{"formula": "Al2(CN2)3", "sg": "R-3c", "case": "(01-12) surface", "xc": "r2SCAN", "ionization potential (IP) [eV]": 6.8}
{"formula": "trigonal Ta4MoSe10", "sg": "P-3m1", "xc": "rev-vdW-DF2", "total magnetic moment per atom [μ_B/atom]": 0.0}
{"formula": "rhombohedral MgIn2Se4", "sg": "R-3m", "xc": "r²SCAN+rVV10", "E_f [eV per atom]": -0.9}
{"formula": "hexagonal Rb2HfGe3O9", "sg": "P63/m", "xc": "r²SCANh", "total magnetic moment per atom [μ_B/atom]": 0.0}
{"formula": "tetragonal AgHg2GaSe4", "sg": "I-42m", "case": "temperature: 300", "xc": "Boltzmann equation in r²SCAN+rVV10", "average phonon broadening relative to mode frequency at 300 K from the BTE with the r2SCAN functional [%]": 12.23}
{"formula": "monoclinic Sn2Ge2SeS3", "sg": "Pm", "xc": "HSE06", "theoretical electronic band gap [eV]": 1.1}
{"formula": "trigonal Li2ZnIn4Se4S2", "sg": "P-3m1", "xc": "r²SCAN+rVV10", "volume per atom [Å^3/atom]": 25}
{"formula": "Ag3In8Ga", "sg": "I4/mmm", "case": "(112) surface", "xc": "r2SCAN", "work function φ [eV]": 4.1}
{"formula": "CaCo2Cu2", "sg": "I4/mmm", "xc": "r2SCAN", "volume per atom [Å^3/atom]": 16}
{"formula": "MgAl2BiSbTe", "sg": "P3m1", "xc": "r²SCAN+rVV10", "E_f [eV per atom]": -0.4}
{"formula": "Na3In2Hf4N8F", "sg": "P3m1", "xc": "HSE06", "theoretical electronic band gap [eV]": 3.0}
{"formula": "orthorhombic Y3InTe2", "sg": "Immm", "xc": "r²SCAN+rVV10, from the Fermi surface", "directionally averaged Drude plasma energy [eV]": 2.54}
{"formula": "InAl2Sb3", "sg": "P-4m2", "case": "(116) surface", "xc": "r²SCAN+rVV10", "ionization potential (IP) [eV]": 5.0}
{"formula": "HfZr2TiO8", "sg": "P21", "case": "(012) surface", "xc": "r²SCAN+rVV10", "surface energy σ [J m⁻²]": 1.4}
{"formula": "ZnSe", "xc": "HSE06 with spin-orbit coupling where it matters, at 300 K", "n-type DOS effective mass m_d* at the HSE06 level [mₑ]": 0.14}
{"formula": "SrGd2O4", "sg": "Pnma", "case": "(001) surface", "xc": "r2SCAN", "ionization potential (IP) [eV]": 5.1}